Computed values

According to DFT-PBE, a neutral gallium monovacancy (site 6 of 6) in As$_{2}$Ga$_{3}$P (P3m1, #156) (36-atom cell) (remark: doubtful) has a total spin moment m$_{s}$ of the cell of 0.056 Bohr magnetons and a largest atomic spin magnetic moment of 0.006 Bohr magnetons.

According to PW91, a neutral gallium monovacancy (site 3 of 3) in ordered Ga$_{1.5}$Al$_{0.5}$O$_{3}$ (R3, #146) (40-atom cell) has a total spin moment m$_{s}$ of the cell of 3 Bohr magnetons and a largest atomic spin magnetic moment of 0.286 Bohr magnetons.

According to DFT (LDA), a gallium dopant on a silicon site in willemite-II silicon nitride (I$\bar{4}$3d, #220) (1 in 12) has a total spin moment m$_{s}$ of the cell of 1 Bohr magnetons and a largest atomic spin magnetic moment of 0.107 Bohr magnetons.

At the DFT-PBEsol level, a magnesium dopant on a scandium site in O$_{7}$Sc$_{2}$Ti$_{2}$ (C2/m, #12) (16.7% Mg) shows a total spin moment m$_{s}$ of the cell of 0.999 Bohr magnetons and a largest atomic spin magnetic moment of 0.079 Bohr magnetons.

According to SCAN, a strontium dopant on a lanthanum site in A-lanthanum oxide (1 in 12) has a total spin moment m$_{s}$ of the cell of 1 Bohr magnetons and a largest atomic spin magnetic moment of 0.088 Bohr magnetons.

At the vdW-DF2 level, an arsenic dopant on a selenium site in S$_{4}$Se$_{2}$Sn$_{3}$ (P$\bar{3}$m1, #164) (1 in 8) (remark: doubtful) shows a total spin moment m$_{s}$ of the cell of 0.020 Bohr magnetons and a largest atomic spin magnetic moment of 0.007 Bohr magnetons.

At the WC level, a lithium dopant on a copper site in CuMnO$_{2}$ (P$\bar{1}$, #2) (1 in 8) shows a total spin moment m$_{s}$ of the cell of 0.000 Bohr magnetons and a largest atomic spin magnetic moment of 3.425 Bohr magnetons.

According to DFT-PBE, a germanium dopant on an antimony site in ordered Al$_{0.25}$Ga$_{0.75}$Sb (P$\bar{4}$3m, #215) (25% Ge) (remark: doubtful) has a total spin moment m$_{s}$ of the cell of 0.319 Bohr magnetons and a largest atomic spin magnetic moment of 0.027 Bohr magnetons.

At the RPBE level, a scandium dopant on a strontium site in Au$_{2}$O$_{4}$Sr (I4$_{1}$/a, #88) (1 in 4) (remark: doubtful) shows a total spin moment m$_{s}$ of the cell of 0.001 Bohr magnetons and a largest atomic spin magnetic moment of 0.000 Bohr magnetons.

According to PBE+D3(BJ), a zinc dopant on a gallium site (site 1 of 4) in ordered GaTe$_{0.5}$Se$_{0.25}$S$_{0.25}$ (P3m1, #156) (1 in 16) (remark: doubtful: the moment doesn't fit the electron count, so bands are partly filled on this k-mesh) has a total spin moment m$_{s}$ of the cell of 0.554 Bohr magnetons and a largest atomic spin magnetic moment of 0.028 Bohr magnetons.

At the mBJ level, a silver dopant on a magnesium site in NiAs-type magnesium sulfide (1 in 18) (remark: doubtful) shows a total spin moment m$_{s}$ of the cell of 1 Bohr magnetons and a largest atomic spin magnetic moment of 0.240 Bohr magnetons.

According to LDA (VWN), Pb substituting for Li in Na2LiAlH6 (Fm-3m) (1 in 4) (remark: doubtful) has a total spin moment m$_{s}$ of the cell of 0.166 Bohr magnetons and a largest atomic spin magnetic moment of 0.014 Bohr magnetons.

At the DFT-PBE level, a neutral Pb interstitial in rock-salt PbTe (Fm-3m) (32-atom cell) (remark: doubtful: the moment doesn't fit the electron count, so bands are partly filled on this k-mesh) shows a total spin moment m$_{s}$ of the cell of 0.978 Bohr magnetons and a largest atomic spin magnetic moment of 0.067 Bohr magnetons.

According to DFT (LDA), CoGe$_{4}$Ru$_{7}$Si$_{4}$ (P1, #1) (far pair) has a total spin moment m$_{s}$ of the cell of 1.997 Bohr magnetons and a largest atomic spin magnetic moment of 0.670 Bohr magnetons.

According to DFT-PBE, a neutral niobium antisite on the silicon site (site 1 of 2) in LaNbO$_{8}$Si$_{2}$ (I$\bar{4}$m2, #119) (36-atom cell) has a total spin moment m$_{s}$ of the cell of 1 Bohr magnetons and a largest atomic spin magnetic moment of 0.182 Bohr magnetons.

At the HSE03 level, a cadmium dopant on an indium site (site 2 of 2) in GaIn$_{2}$P$_{3}$ (P3m1, #156) (1 in 8) (remark: doubtful) shows a total spin moment m$_{s}$ of the cell of 0.000 Bohr magnetons and a largest atomic spin magnetic moment of 0.000 Bohr magnetons.

According to PBE+D3(BJ), a neutral sulfur antisite on the phosphorus site in PS$_{3}$Zn (C2/m, #12) (30-atom cell) (remark: doubtful: the moment doesn't fit the electron count, so bands are partly filled on this k-mesh) has a total spin moment m$_{s}$ of the cell of 0.778 Bohr magnetons and a largest atomic spin magnetic moment of 0.114 Bohr magnetons.

According to DFT-PBE, a potassium dopant on a barium site (site 1 of 3) in Ba$_{5}$O$_{6}$Sr (C2/m, #12) (1 in 10) (remark: doubtful: the moment doesn't fit the electron count, so bands are partly filled on this k-mesh) has a total spin moment m$_{s}$ of the cell of 0.693 Bohr magnetons and a largest atomic spin magnetic moment of 0.103 Bohr magnetons.

At the DFT-PBE level, Pt substituting for Co in C15 TaCo2 (Fd-3m) (1 in 16) (remark: doubtful) shows a total spin moment m$_{s}$ of the cell of 5.098 Bohr magnetons.

At the PBE+rVV10L level, a neutral Sc vacancy (site 2 of 2) in Sc2GaAlO6 (R3) (40-atom cell) shows a total spin moment m$_{s}$ of the cell of 2.999 Bohr magnetons and a largest atomic spin magnetic moment of 0.337 Bohr magnetons.

According to DFT-PBE, a neutral boron monovacancy (site 2 of 2) in AlBN$_{2}$ (Cm, #8) (under -0.5% of biaxial strain in the (001) plane (on the ordered crystal's own axes), 32-atom cell) has a total spin moment m$_{s}$ of the cell of 3 Bohr magnetons.

At the DFT (LDA) level, a neutral cadmium monovacancy in spinel cadmium gallate (Fd$\bar{3}$m, #227) (28-atom cell) shows a total spin moment m$_{s}$ of the cell of 2 Bohr magnetons and a largest atomic spin magnetic moment of 0.427 Bohr magnetons.

At the DFT-PBE level, C substituting for N (next to 2 Sc and 4 Y) in Sc2Y3AlN6 (P2/m) (1 in 12) (remark: doubtful) shows a total spin moment m$_{s}$ of the cell of 0.401 Bohr magnetons and a largest atomic spin magnetic moment of 0.106 Bohr magnetons.

At the DFT-PBE level, a neutral fluorine monovacancy (site 6 of 8) in Ba$_{3}$CdF$_{8}$ (Pm, #6) (24-atom cell) (remark: doubtful) shows a total spin moment m$_{s}$ of the cell of 0.259 Bohr magnetons and a largest atomic spin magnetic moment of 0.106 Bohr magnetons.